Simulation summary

Zr diffusion along the Σ5 (210)[001] symmetric tilt grain boundary in fcc Al / r2SCAN (remark: this method missed its lab check; may depend on the cell's width) / activation energy difference relative to bulk diffusion, along the easiest direction -0.34 eV / lowest grain-boundary diffusion activation energy relative to bulk, including the segregation energy -0.94 eV
Al diffusion along the coincidence interface of Cu(111) with Ti(0001), matched at 4:3 surface cells, rotated by 30°, Ti strained by -0.6% and -0.6% / PBEsol (remark: the same calculation in r2SCAN missed its lab check; an idealized interface; may depend on the cell's width) / activation energy difference relative to bulk diffusion, along the easiest direction -0.41 eV / lowest grain-boundary diffusion activation energy relative to bulk, including the segregation energy -0.42 eV
Re diffusion along the Σ5 (310)[001] symmetric tilt grain boundary in fcc Ir / PBEsol (remark: the same calculation in r2SCAN missed its lab check; may depend on the cell's width; not relaxed in its magnetic state) / activation energy difference relative to bulk diffusion, along the easiest direction -2.71 eV / lowest grain-boundary diffusion activation energy relative to bulk, including the segregation energy -2.96 eV
diffusion of Ga along the (10-12)[1-210] symmetric tilt GB in hcp Ru / r2SCAN (remark: this method missed its lab check; may depend on the cell's width) / activation energy difference relative to bulk diffusion, along the easiest direction -1.15 eV / lowest grain-boundary diffusion activation energy relative to bulk, including the segregation energy -1.79 eV
Ar grain-boundary diffusion in fcc Rh along the Σ5 (310)[001] symmetric tilt boundary / RPBE (remark: the same calculation in r2SCAN missed its lab check; may depend on the cell's width) / activation energy difference relative to bulk diffusion, along the easiest direction -0.52 eV / lowest grain-boundary diffusion activation energy relative to bulk, including the segregation energy -2.60 eV